Task: estimate the r2SCAN+rVV10 result for AlN(10-10), with one OH on each top Al and one H on each top N, after replacing 2.2 OH per nm² by F (0.93 nm^2 surface supercell) (remark: from a provisional projection; the starting surface has a lower form).
Answer: mean ICOHP for F-Al pairs where the added F binds to 1 Al -7.57 eV and average covalent bond order ICOBI between F and Al for newly added F bonded to 1 Al 0.60